| Compound | Space group | System | Functional | V/N [A^3/atom] |
|---|---|---|---|---|
| ordered Hf0.5Zr0.5Mo2O8 | Pm, monoclinic | (001)-plane biaxial strain: +1.6% | PET-OMAD-S (machine-learned potential) | 18 |